Calculated properties

Compound, Symmetry, System, Functional, Remark, Mean electron mass [m_e]
ordered Mg0.5Zn0.5O, No. 160, pressure: 6 GPa, PBE, -, 0.24
HfSnO4, R-3m, -, PBE, -, 0.35
ordered Hf0.5Zr0.5Se2, No. 164, "(0001) biaxial strain, ε∥ = +2.25%, ε⊥ = 0", PBE+D3(BJ), doubtful: the gap is so narrow that the bands may be inverted, 0.51
delafossite AgTaN2, R-3m, +0.5% biaxial strain in the (11-20) plane, PBEsol, doubtful, 0.33
LiAsF4, No. 12, -, r2SCAN+D3(BJ), doubtful, 1.26
PbZnS2, No. 8, "(010) biaxial strain, ε∥ = +1.5%, ε⊥ = 0", PBEsol, -, 0.21
Mg5ZnSe6, No. 123, -, LDA, -, 0.30
MgZnPI, P3m1, at 8 GPa, r²SCAN, -, 0.22
AlScO3, Pm-3m, -, vdW-DF, -, 0.67
zinc chromite (ZnCr2O4), No. 141, -, LDA+U, -, 0.84
Ge3Si3N8, P-6, +0.75% biaxial strain in the (0001) plane, PBE, -, 0.35
GaAlN2, P3m1, -, PBEsol, -, 0.24